First-principles data

Calculations on a neutral Pt vacancy (V_Pt) in BiPtBa (P-6m2) (24-atom supercell, referenced to the pure elements) with PBEsol yield an energy of formation of 0.62 eV.
Calculations on a neutral Pd vacancy in TiNbPdZn (P4mm) (32-atom cell, from the pure elements) with PET-OMAD-S (machine-learned potential) yield an energy of formation of 2.10 eV.
Calculations on a neutral Bi vacancy (V_Bi) (site 1 of 4) in Bi8Ni3Ca4 (P-4m2) (30-atom supercell, referenced to the pure elements) with optB88-vdW (remark: doubtful: it includes the strain energy of another functional's geometry) yield an energy of formation of 0.79 eV.
With PBEsol, we obtain for a neutral Ga antisite on the Ta site (Ga_Ta) (3-fold site) in GaTa5B2 (Fmmm) (32-atom supercell, referenced to the pure elements) an energy of formation of 2.31 eV.
With r2SCAN, we obtain for a neutral Al antisite on the Co site (Al_Co) (next to 4 Al, 4 Co and 4 Ni) in Al3Ni2Co6Rh (Fmmm) (36-atom supercell, referenced to the pure elements) an energy of formation of -0.66 eV.
With PET-OMAD-S (machine-learned potential), we obtain for a neutral native Zr interstitial (Zr_i) in fcc zirconium (27-atom supercell, referenced to the pure elements) an energy of formation of 3.52 eV.
Calculations on a neutral In antisite on the Hf site (In_Hf) in InAuHf (I4/mmm) (30-atom supercell, referenced to the pure elements) with PET-OMAD-S (machine-learned potential) yield an energy of formation of 0.92 eV.
Calculations on a neutral Ca vacancy (site 1 of 4) in Ca4AuAgN2 (Pm) (32-atom cell, from the pure elements) with PBEsol (remark: doubtful) yield an energy of formation of 4.14 eV.
With r2SCAN+rVV10, we obtain for a neutral Co vacancy (next to 6 Co, 7 Ga and 1 Sn) in Co4Ga3Sn (R-3m) (32-atom cell, from the pure elements) (remark: doubtful: it includes the strain energy of another functional's geometry) an energy of formation of 0.42 eV.
With r2SCAN+rVV10, we obtain for a neutral C vacancy (V_C) in HfCo2CSi (Cmcm) (30-atom supercell, referenced to the pure elements) an energy of formation of 0.66 eV.
Calculations on a neutral Zn vacancy (V_Zn) (site 4 of 6) in ordered ZnSe0.125Te0.875 (Cm) (32-atom supercell, referenced to the pure elements) with r2SCAN+SOC (remark: doubtful: it includes the strain energy of another functional's geometry) yield an energy of formation of 2.29 eV.
Calculations on a neutral P vacancy (V_P) (5-fold site) in ordered InP0.5Sb0.5 (P-1) (36-atom supercell, referenced to the pure elements) with r2SCAN yield an energy of formation of 1.01 eV.